{"formula": "SrTlSCl", "sg": "#160", "xc": "r2SCAN+rVV10", "hole mass (in the ab plane) [m_e]": 1.7, "hole mass (along c) [m_e]": 0.57}